{"compound": "zinc-blende AlAs", "system": "Zn-on-Al substitution (Zn_Al), most stable geometry for each charge state", "method": "hybrid DFT (HSE06)", "remark": "not checked against measurements", "change in defect formation energy at -1.5% volumetric strain under hydrostatic deformation, charge state 0 [meV]": 6, "change in defect formation energy at +1.5% volumetric strain under hydrostatic deformation, charge state 0 [meV]": -8, "change in defect formation energy at -2% biaxial strain in the (001) plane, most favorable orientation, charge state 0 [meV]": -65, "change in defect formation energy at +2% biaxial strain in the (001) plane, most favorable orientation, charge state 0 [meV]": -81, "formation energy at -1% strain under [110] uniaxial stress relative to the unstrained crystal, charge state 0, energetically most favourable orientation [meV]": -44, "formation energy at +1% strain under [110] uniaxial stress relative to the unstrained crystal, charge state 0, energetically most favourable orientation [meV]": -24}
{"compound": "alpha-quartz SiO2", "system": "Li-Zr pair (Li_i–Zr_Si), charge 0, spin 1/2, about C2 symmetry, nucleus: O with 1 Si at 1.58 Å, 1 Li at 1.82 Å and 1 Zr at 2.08 Å, 2.08 Å from the atom with the most spin, mean of 2 alike", "method": "r2SCAN on HSE06 geometries", "e²qQ/h for ¹⁷O [MHz]": -2.67, "net spin within the atom's Voronoi cell [electrons]": 0.060}
{"compound": "in-plane migration of the substitutional Cl plus Al-site vacancy pair along the Σ3 (111)[1-10] symmetric tilt boundary of RhAl with the CsCl structure", "method": "DFT (r2SCAN)", "remark": "not checked against measurements", "diffusion barrier along [1-10] [eV]": 1.84, "diffusion barrier along [11-2] [eV]": 1.84, "excess migration barrier over bulk for the easiest direction [eV]": -0.45, "migration barrier in the easiest direction minus the bulk's, plus the segregation energy [eV]": -2.31}
{"compound": "cubic Y2O3", "system": "Si-F pair (Si_Y–F_O), charge +2, C1 symmetry, local vibrational mode: the highest of 4, mainly a stretch of O-Si", "method": "RPBE at r2SCAN's lattice", "remark": "its lab check passed, but had no case like this", "harmonic vibrational frequency [1/cm]": 772}
{"compound": "amorphous mixed oxide of indium, gallium and zinc in the atomic proportions 3:2:1", "system": "O atom (bonded to 1 In, 1 Ga and 1 Zn; 3.78 Å from the defect) at an O vacancy (charge 0; the missing O was bonded to 1 In, 1 Ga and 1 Zn; nearest metals Zn at 2.1 Å, In at 2.3 Å, Ga at 2.5 Å, Ga at 2.6 Å and Zn at 3.2 Å)", "method": "LAK on r2SCAN geometries", "remark": "such values missed their lab check; a learned potential made the glass", "C_Q(¹⁷O) [MHz]": 4.74}
{"compound": "Al2O3 on As-terminated In0.5Ga0.5As(001)", "system": "As dangling bond (backed by one Al, one Ga and one In) (charge +1; 1.1 Å into the In0.5Ga0.5As from the interface; nearest its centre are As at 0.0 Å, Al at 2.5 Å and Ga at 2.5 Å) in a stack", "method": "PBEsol on HSE06 geometries", "remark": "atoms' shifts narrowly missed their lab check; one small model of the interface; the alloy is an ordered stand-in", "defect-induced Ga 2p core-level binding-energy shift without final-state effects, for an individual atom 4.1 Å from the defect centre [eV]": 0.30, "defect-induced In 3d core-level binding-energy shift without final-state effects, for an individual atom 4.2 Å from the defect centre [eV]": 0.24, "defect-induced As 3d core-level binding-energy shift without final-state effects, for an individual atom 4.2 Å from the defect centre [eV]": 0.15, "defect-induced Al 2p core-level binding-energy shift without final-state effects, for an individual atom 4.2 Å from the defect centre [eV]": 0.10}
{"compound": "reconstructed a-HfO2 surface with F", "system": "recoil ejection of HfF from the surface, outward normal recoil of the entire HfF group, E = 17.19 eV (2 Hf-O + 3 Hf-F bonds to the substrate, Hf depth 1.90 Å from the topmost atom), 1.19 nm² lateral cell, 0 K, 1 trajectory, ejected fragment = kicked atoms + ligands carried along − any that split off", "method": "r2SCAN molecular dynamics", "remark": "a learned potential made the glass", "peak binding force on the escaping fragment [eV/Å]": 8.98, "fragment rise at F_max [Å]": 1.44}
{"compound": "otherwise hydrogen-covered silicon (110) face", "system": "band of the antisymmetric deformation of SiH3 bonded to Si (2 modes per cell) at the reacting site after the step Si2H6(g) → Si2H5* + H* (at two bonded surface atoms (bare Si and bare Ge)), computational cell 1.3 nm² in area", "method": "r2SCAN+rVV10", "remark": "the product may have lower forms", "lowest harmonic frequency in the band [1/cm]": 941, "maximum harmonic wavenumber among the band's modes [1/cm]": 952, "ν̃_harm (E ⊥ surface) [1/cm]": 941, "harmonic frequency for in-plane polarization [1/cm]": 948}
{"compound": "Ge-Ge bond oxidation by HO2⁻ in water (Ge cluster model Ge(OH)F2-GeH3)", "system": "multistep oxidation in 1 M etchant with 3 extra explicit solvent waters", "method": "r2SCAN-D4/SMD//B3LYP-D4", "remark": "this method missed its lab check; B3LYP-D4 and ωB97M-V disagree, so the saddle may be misplaced; ωB97M-V's barriers for Ge and SiGe are far above those from measured etch rates", "effective activation Gibbs energy at 25 °C (maximum rise above the lowest preceding minimum, reactants and off-path minima included) [kJ/mol]": 71.6, "base-10 logarithm of the per-bond Eyring rate in s⁻¹ at 25 °C and an etchant concentration of 1 mol L⁻¹": 0.3}
{"compound": "bilayer of α-In2Se3-type In2Te3 (fourfold side down) sliding from AbBcA BcCaB to AbBcA CaAbC stacking", "system": "sites labeled bottom to top, uppercase for anions and lowercase for cations", "method": "r2SCAN+rVV10", "remark": "a layer's own planes slip at some shifts, so it may keep its form only by symmetry", "a (constrained to the monolayer lattice constant aML) [Å]": 4.324}
{"compound": "the reaction Al(CH3)2* + CuI* → Al(CH3)2I* + Cu* on Al/Cu-terminated θ-CuAl2(101)", "method": "harmonic transition-state theory on RPBE//rev-vdW-DF2", "log10(kf/s⁻¹) at 200 °C, per site at unit coverages": 7.6, "log10(kf/s⁻¹) at 300 °C, per site at unit coverages": 8.1, "log10(kf/s⁻¹) at 400 °C, per site at unit coverages": 8.6}
{"compound": "Ge(001)-(2×1)-H surface", "system": "reaction GeH4(g) + H* → GeH3* + H2(g) (exchange with a surface group; the molecule's Ge atom gives one of its own H atoms to the leaving group, and takes the surface's) at a surface Sn atom next to Ge, slab model with a 2.56 nm² lateral cell", "method": "RPBE//r2SCAN+rVV10", "remark": "not checked against measurements; the path's product lies well above the lowest", "E(separated products) − E(separated reactants) [eV]": 0.62, "reaction energy excluding product desorption (separated reactants to adsorbed products) [eV]": 0.72, "E_des of the gaseous product [eV]": -0.10}